DFT results

alpha-ThSi2-type lanthanum digermanide, +1.5% uniaxial strain along [001] by DFT (r2SCAN) -> a 4.281 angstrom, c-axis length 15.87 angstrom, crystallographic density D$_x$ 6.492 g/cm^3, mean nearest-neighbor separation 2.794 angstrom, min. Ge–1NN distance 2.545 angstrom, distance from Ge to its farthest first-shell neighbor 2.589 angstrom; vs experimental value: unstrained LaGe2 (α-ThSi2 type, I41/amd): a = 4.321, c = 14.209 Å, density = 7.059 g/cm³ (pycnometric)
MgScNO (P4/mmm) by hybrid DFT (HSE06) -> a 3.112 angstrom, c-axis length 4.360 angstrom, crystallographic density D$_x$ 3.905 g/cm^3, mean nearest-neighbor separation 2.180 angstrom